Calculated properties

## Sb$_{4}$S$_{5}$Cl$_{2}$ [Pnma, #62]
r2SCAN+rVV10 results
energy above hull (E$_{hull}$): 0.0 meV atom⁻¹
crystal binding energy relative to isolated atoms: 3.17 eV atom⁻¹
mass density: 4.19 g/cc
E$_{form}$ (SOC): -0.510 eV atom⁻¹